formula & space group & case & functional & specific surface energy [J/m²] \\
\hline
tetragonal V$_2$W & I4/mmm & (105) surface & r²SCAN & 3.04 \\
MgUHf22O24N16 & Pm & (021) surface & r²SCAN & 1.19 \\